DFT results

r2SCAN+SOC gives the (10-10) surface of Au2Ag7 [P-62m] (20.6 Å film) an electron work function of 4.53 eV. AM05 gives the Pd-Mg-Al compound Pd₂MgAl [P4/mmm] (remark: doubtful: it includes the strain energy of another functional's geometry) an enthalpy of mixing ΔH_mix from the Pm-3m end members PdAl and PdMg of -21.18 meV/atom.